First-principles data

We ran r²SCAN on the (210) RhCo₂ surface (space group Pnma) and found that its surface energy is 2.36 J/m².
We ran r²SCAN on the (101̄4) Na₅PI₂ surface (space group R3̄m) and found that its surface energy is 0.17 J/m².
We ran r²SCAN on the (0001) Ru₃Fe₂Mo surface (space group R3̄m) and found that its surface energy is 2.42 J/m².
We ran r²SCAN on the (112̄2) MoLa₂O₆ surface (space group P3̄m1) (remark: perhaps lowered by a distortion) and found that its surface energy is 0.64 J/m².
We ran r²SCAN on a (011̄2)-oriented surface of LiO₂ (lithium superoxide) (space group R3̄m) and found that its surface energy is 0.37 J/m².
When the (010) surface of RuSbS (space group P21/c) is calculated with r2SCAN+rVV10, the surface energy is 1.37 J/m².
We ran r²SCAN on the (101̄2) ReCuN₂ surface (space group P6₃/mmc) and found that its surface energy is 2.40 J/m².
We ran r²SCAN on the (001) surface of LaCoGe2 (space group Cmcm) and found that its surface energy is 1.09 J/m².
When the (001) MgB₂C₆ surface (space group P2₁/c) is calculated with r²SCAN (remark: may be polar), the surface energy is 1.07 J/m².
When the (011̄2) Al₂MnNiO₆ surface (space group R3) is calculated with r²SCAN (remark: may be polar), the surface energy is 1.64 J/m².
When the (011̄5) Al₂NiGeO₆ surface (space group R3) is calculated with r²SCAN (remark: may be polar), the surface energy is 1.95 J/m².
We ran r2SCAN+D4 on the (112̄2) Zn₂V surface (space group P6/mmm) and found that its surface energy is 1.81 J/m².
We ran r²SCAN on the (001) Li₅BO₄ surface (space group Pbca) and found that its surface energy is 0.69 J/m².
When the (201) Ni₄CaP₂ surface (space group P4₂/mnm) (spin-unpolarized) is calculated with r²SCAN, the surface energy is 1.51 J/m².
When the (201) Zr₂Be₃O₇ surface (space group P4̄2₁m) is calculated with r²SCAN, the surface energy is 1.36 J/m².
When the (010) C₂SO₄F₄ surface (space group P2₁/c) is calculated with r2SCAN+rVV10, the surface energy is 0.12 J/m².
When the (100) PtZr₄Si₄ surface (space group P2₁/c) is calculated with r²SCAN, the surface energy is 1.65 J/m².
We ran r²SCAN on the (001) LiAgSn₂F₁₀·2H₂O surface (space group P1) and found that its surface energy is 0.11 J/m².
We ran r²SCAN on the (001) Fe₅CrTi₆N₂ surface (space group P4mm) (different surface termination) and found that its surface energy is 1.83 J/m².
We ran r²SCAN on the (0001) Tc₃CN surface (space group P6₃mc) and found that its surface energy is 1.46 J/m².
We ran r²SCAN on the (110) Al₆MgAs₄Te₄ surface (space group F4̄3m) and found that its surface energy is 0.65 J/m².
When the (210) cubic chromium nitride surface is calculated with r²SCAN, the surface energy is 2.46 J/m².
When a (201)-oriented surface of InSe (indium monoselenide) (space group C2/m) is calculated with r2SCAN+rVV10, the surface energy is 0.40 J/m².
When the (011̄1) Ti₂CaCN₂ surface (space group P3̄m1) is calculated with r²SCAN, the surface energy is 1.49 J/m².
When the (110) W₄H₃ surface (space group I4̄3d) is calculated with r²SCAN (remark: perhaps lowered by a distortion), the surface energy is 0.53 J/m².
We ran r²SCAN on the (011̄5) MnLaSrBaSiHF₄ surface (space group R3m) (remark: may be polar) and found that its surface energy is 0.63 J/m².
We ran r²SCAN on the (0001) V₄Nb₂O₉ surface (space group P3̄c1) and found that its surface energy is 1.58 J/m².
When the (100) PtRh₄RuNb₂ surface (space group I4/mmm) is calculated with r²SCAN, the surface energy is 2.74 J/m².
When the (112̄0) Fe₄Ge₃Si surface (space group R3) is calculated with r²SCAN, the surface energy is 1.24 J/m².
We ran r²SCAN on the (0001) Be₁₉B₂C₉ surface (space group R3m) and found that its surface energy is 1.35 J/m².
We ran r²SCAN on the (001) CdRb₂OF₂ surface (space group Immm) and found that its surface energy is 0.17 J/m².
When the (331) full-Heusler SnTiPd₂ surface is calculated with PBEsol, the surface energy is 1.51 J/m².